Calculated properties

Formula	Space group	System	Functional	Result
ordered W0.5Mo0.5	-	(100) slab, film thickness ~8 Å	GGA-PBE	DOS near EF (about ±0.2 eV) 1.345 states/eV per atom
ordered Ga0.8Al0.2P0.2As0.8	I-4m2	(100) surface, slab thickness = 8.0 Å	GGA-PBEsol	specific surface energy 0.7 J m-2